Simulation summary

According to HSE06 on r2SCAN geometries, an In atom (neighbours O at 2.08, 2.28, 2.31, 2.38 and 2.47 Å; nearest metal Zn at 2.92 Å; 2.24 Å from the defect) with the most spin in its sphere at an O vacancy holding two H (charge +1; as one H on metal and a hydroxyl; the missing O was bonded to 1 In and 2 Ga; nearest metals Ga at 2.0 Å, Ga at 2.2 Å, In at 2.3 Å, Zn at 2.9 Å and Zn at 3.0 Å) in InGaZnO4 in the amorphous state (remark: not checked against measurements; a learned potential made the glass; it may ionize in a larger cell; this method's Ga and In couplings were 30 to 70% too small in two measured radicals; the isotropic part lacks core polarization; this form is never the stable one in HSE06) has an isotropic hyperfine constant A_iso of ¹¹⁵In of 6691 MHz, a ¹¹⁵In A-tensor principal value (smallest by absolute value) of 6625 MHz, a middle eigenvalue of the In-115 hyperfine matrix (ordered by magnitude) of 6628 MHz and a ¹¹⁵In HFCC (largest-magnitude principal component) of 6820 MHz.